Simulation summary

With r²SCAN+rVV10, for the best-conducting or the mean polarisation, we obtain for Bi5S7 (C2/m, No. 12) a ħω_p of the lowest plasmon (most conductive polarisation or polarisation average) of 1.32 eV.
With r²SCAN, for the best-conducting or the mean polarisation, we obtain for SmPdAl (Pnma, No. 62) (remark: above a zero of ε1 at 3.13 eV that is too damped to count) a ħω_p of the lowest plasmon (most conductive polarisation or polarisation average) of 13.92 eV.
With r²SCAN, for the best-conducting or the mean polarisation, we obtain for PdZn2 (Cmm2, No. 35) a ħω_p of the lowest plasmon (most conductive polarisation or polarisation average) of 11.82 eV.
Calculations on TiTa2Nb2 (R-3m, No. 166) with r²SCAN, for the best-conducting or the mean polarisation (remark: above a zero of ε1 at 2.19 eV that is too damped to count) yield a ħω_p of the lowest plasmon (most conductive polarisation or polarisation average) of 20.31 eV.
With r²SCAN+rVV10, for the best-conducting or the mean polarisation, we obtain for Bi3MgO6 (R-3, No. 148) (remark: above a zero of ε1 at 0.70 eV that is too damped to count) a ħω_p of the lowest plasmon (most conductive polarisation or polarisation average) of 10.05 eV.
Calculations on NbMo5 (Cmmm, No. 65) with r²SCAN, for the best-conducting or the mean polarisation (remark: above a zero of ε1 at 2.09 eV that is too damped to count) yield a ħω_p of the lowest plasmon (most conductive polarisation or polarisation average) of 11.15 eV.
With r²SCAN+rVV10, for the best-conducting or the mean polarisation, we obtain for HfZn3 (P63/mmc) (remark: above a zero of ε1 at 0.89 eV that is too damped to count) a ħω_p of the lowest plasmon (most conductive polarisation or polarisation average) of 15.42 eV.
With r²SCAN, for the best-conducting or the mean polarisation, we obtain for Hf5C4N (C2/m, No. 12) (remark: above a zero of ε1 at 1.17 eV that is too damped to count) a ħω_p of the lowest plasmon (most conductive polarisation or polarisation average) of 16.78 eV.
With r²SCAN, for the best-conducting or the mean polarisation, we obtain for Y3Al (P63/mmc) (remark: above a zero of ε1 at 0.83 eV that is too damped to count) a ħω_p of the lowest plasmon (most conductive polarisation or polarisation average) of 12.57 eV.
With r²SCAN, for the best-conducting or the mean polarisation, we obtain for skutterudite LaFe4As12 (wavelength: 5000, thickness: 10) (remark: above a zero of ε1 at 0.16 eV that is too damped to count) a ħω_p of the lowest plasmon (most conductive polarisation or polarisation average) of 18.06 eV.
Calculations on BaZr4S8 (R-3m, No. 166) with r²SCAN, for the best-conducting or the mean polarisation yield a ħω_p of the lowest plasmon (most conductive polarisation or polarisation average) of 1.33 eV.
Calculations on ordered Sc1.5In0.5N (P6_3/mmc, No. 194) with r²SCAN, for the best-conducting or the mean polarisation (remark: above a zero of ε1 at 2.65 eV that is too damped to count) yield a ħω_p of the lowest plasmon (most conductive polarisation or polarisation average) of 13.13 eV.
With r²SCAN+rVV10, for the best-conducting or the mean polarisation, we obtain for YTaGe (P4/nmm, No. 129) (wavelength: 800, thickness: 10) (remark: above a zero of ε1 at 0.98 eV that is too damped to count) a ħω_p of the lowest plasmon (most conductive polarisation or polarisation average) of 16.92 eV.
With r²SCAN, for the best-conducting or the mean polarisation, we obtain for La3Bi7 (Cmmm, No. 65) a ħω_p of the lowest plasmon (most conductive polarisation or polarisation average) of 13.20 eV.
With r²SCAN, for the best-conducting or the mean polarisation, we obtain for Y3Zr2N4 (P-3m1, No. 164) (remark: above a zero of ε1 at 2.71 eV that is too damped to count) a ħω_p of the lowest plasmon (most conductive polarisation or polarisation average) of 13.95 eV.
Calculations on Sc4SbS2 (Cmcm) with r²SCAN, for the best-conducting or the mean polarisation (remark: above a zero of ε1 at 0.32 eV that is too damped to count) yield a ħω_p of the lowest plasmon (most conductive polarisation or polarisation average) of 17.24 eV.
With r²SCAN, for the best-conducting or the mean polarisation, we obtain for HfTi2Sn (Cmcm, No. 63) (remark: above a zero of ε1 at 0.16 eV that is too damped to count) a ħω_p of the lowest plasmon (most conductive polarisation or polarisation average) of 17.07 eV.
Calculations on Ru3Sn7 (Im-3m, No. 229) with r²SCAN, for the best-conducting or the mean polarisation (remark: above a zero of ε1 at 1.41 eV that is too damped to count) yield a ħω_p of the lowest plasmon (most conductive polarisation or polarisation average) of 16.56 eV.
Calculations on CoNiSi4 (P4/mmm, No. 123) with r²SCAN, for the best-conducting or the mean polarisation (remark: above a zero of ε1 at 1.57 eV that is too damped to count) yield a ħω_p of the lowest plasmon (most conductive polarisation or polarisation average) of 20.60 eV.
With r²SCAN, for the best-conducting or the mean polarisation, we obtain for Zr3TlS (Pm-3m, No. 221) (remark: above a zero of ε1 at 1.11 eV that is too damped to count) a ħω_p of the lowest plasmon (most conductive polarisation or polarisation average) of 8.62 eV.
Calculations on La4MgTi3O12 (P-1, No. 2) with r²SCAN, for the best-conducting or the mean polarisation (remark: above a zero of ε1 at 0.11 eV that is too damped to count) yield a ħω_p of the lowest plasmon (most conductive polarisation or polarisation average) of 1.01 eV.
Calculations on Ti2NbSn (Cmcm, No. 63) with r²SCAN, for the best-conducting or the mean polarisation (remark: above a zero of ε1 at 0.88 eV that is too damped to count) yield a ħω_p of the lowest plasmon (most conductive polarisation or polarisation average) of 18.03 eV.
With r²SCAN, for the best-conducting or the mean polarisation, we obtain for RuCu2Zn5 (I4/mmm, No. 139) (remark: above a zero of ε1 at 1.12 eV that is too damped to count) a ħω_p of the lowest plasmon (most conductive polarisation or polarisation average) of 14.55 eV.
With r²SCAN, for the best-conducting or the mean polarisation, we obtain for Sr3Hg2 (P4/mbm, No. 127) a ħω_p of the lowest plasmon (most conductive polarisation or polarisation average) of 3.99 eV.